[optB88-vdW//r2SCAN+rVV10] a-SiO2 slab with 4.1 surface OH per nm², triisobutylaluminium adsorbed on a full inhibitor layer of (dimethylamino)trimethylsilane (bound by SiMe3(NMe2) + H* → SiC3H9* + C2H7N; 2.8 per nm²), surface cell area 1.45 nm² (remark: not checked against measurements; one patch of a glass that a learned potential made; the slab has a lower form): E_ads of the molecule (negative = bound) = -1.01 eV
[r2SCAN+rVV10] pristine Cu(111), reaction Ru(tmm)(CO)3 → Ru(tmm)(CO)2* + CO* (Ru(tmm)(CO)3 = tricarbonyl(trimethylenemethane)ruthenium) at a full inhibitor layer of pivalic acid (bound by tBuCOOH → C5H9O2* + ½ H2; 3.4 per nm²), less one molecule per cell,, surface cell area 1.48 nm² (remark: not checked against measurements; an unconfirmed saddle; the inhibitors move aside, over an unknown barrier): ΔE_TS = E_TS(with inhibitor) − E_TS(without inhibitor), best site on each surface = -0.16 eV
[r2SCAN+rVV10] bare Ru(0001), reaction [C12H28NSi]* + Ru(EtCp)2 → EtCp* + [C12H28NSi]Ru(EtCp)* (Ru(EtCp)2 = bis(ethylcyclopentadienyl)ruthenium) at a full inhibitor layer of (dimethylamino)dimethyl(octyl)silane (bound by SiMe2(nOct)(NMe2) → SiC12H28N* + ½ H2; 1.9 per nm²), 1.57 nm² cell (remark: not checked against measurements; from a constrained structure, not a true saddle): E_TS relative to the separated reactants = 3.61 eV, activation barrier relative to the adsorbed state = 4.55 eV
[transition-state theory on rev-vdW-DF2//r2SCAN+rVV10] amorphous HfO2 with 6.7 OH per nm², reaction O-H* + ZnEt2 → O-ZnEt* + C2H6 (ZnEt2 = diethylzinc) at a full inhibitor layer of aniline (bound by aniline + OH* → C6H6N* + H2O; 4.2 per nm²), less one molecule per cell,, 1.19 nm² cell, gas at 10 Pa (remark: not checked against measurements; one patch of a glass that a learned potential made; with estimated vibrations): Arrhenius E_a of the reaction from the adsorbed state at 250 °C = 0.58 eV, log10 of the first-order rate constant for reaction of the adsorbed species, in s⁻¹, at 250 °C = 6.1, common logarithm of the rate coefficient for the reverse process (per second) at 250 °C = -1.3, log10 of the probability of reaction per gas-surface collision at 250 °C = -6.5
[rev-vdW-DF2//r2SCAN+rVV10] pristine W(110), reaction C4H9S* + NH3 → BuSH + NH2* at a full inhibitor layer of butanethiol (bound by BuSH → C4H9S* + ½ H2; 6.1 per nm²), surface cell area 1.48 nm² (remark: r2SCAN+rVV10 missed its lab check on layers' densities and losses; includes a rearrangement of the surface): activation barrier relative to the adsorbed state = 1.34 eV
[r2SCAN+rVV10] TiN(111) surface with a full O monolayer at bulk-continuation N sites, one in three O present as O-H, dimethylbis(methylcyclopentadienyl)hafnium adsorbed, surface cell area 1.62 nm² (remark: not checked against measurements): E_ads of the molecule (negative = bound) = -1.09 eV
[transition-state theory on r2SCAN+rVV10] pristine Mo(110), reaction MoCl5 → MoCl5* (between the inhibitors) at a full inhibitor layer of hexanethiol (bound by HexSH → C6H13S* + ½ H2; 5.9 per nm²), less one molecule per cell,, 1.54 nm² periodic slab, gas held at 10 Pa (remark: not checked against measurements; from a constrained structure, not a true saddle; the adsorbed precursor is ionized, so this holds only at about one per cell; the inhibitors move aside, over an unknown barrier; the reference layer relaxed to a lower form; the top may be a constrained point on the way into the layer; with estimated vibrations): Arrhenius E_a of the reaction from the adsorbed state at 400 °C = 0.65 eV, log10(A / s⁻¹) for the reaction from the adsorbed state at 400 °C = 12.2, log10 of the first-order rate constant for reaction of the adsorbed species, in s⁻¹, at 400 °C = 7.3
[transition-state theory on ωB97M-V//r2SCAN+rVV10] Si-H/NH-terminated β-Si3N4(0001) (6.0 and 6.0 nm⁻², respectively), reaction N-H* + RuCp2 → N-Ru(C5H5)* + CpH (RuCp2 = bis(cyclopentadienyl)ruthenium), 1.50 nm² periodic slab, gas held at 10 Pa (remark: r2SCAN+rVV10 missed its lab check on sticking probabilities; with estimated vibrations): log10 of the first-order rate constant for reaction of the adsorbed species, in s⁻¹, at 250 °C = -19.9
[transition-state theory on optB88-vdW//r2SCAN+rVV10] bare TaN(100) (cubic, distorted), reaction Mo(PhEt)2 → C16H19Mo* + H* (by C-H scission, on the surface's metal atoms; Mo(PhEt)2 = bis(ethylbenzene)molybdenum), 1.54 nm² periodic slab, gas held at 10 Pa (remark: r2SCAN+rVV10 missed its lab check on sticking probabilities; a higher saddle may lie on the way; a structure isn't fully relaxed; its electronic state is in doubt; the ideal slab's distortion is peculiar to this cell): common logarithm of the rate coefficient for the reverse process (per second) at 250 °C = -2.0, log10 of the probability of reaction per gas-surface collision at 250 °C = 0.0